- carbon-doped hBN (C replacing B at (0,-1), (1,-1), (1,1) and N at (0,-2), (0,0), (1,0)) subjected to (−1, −1)% strain: ΔSCF with r2SCAN triplet above the ground state 1.53 eV